DFT results

formula  symmetry  functional  remark  highest zone-center phonon [cm⁻¹]
Ca2PtH4  I4/mmm  PBEsol  without LO-TO splitting  2001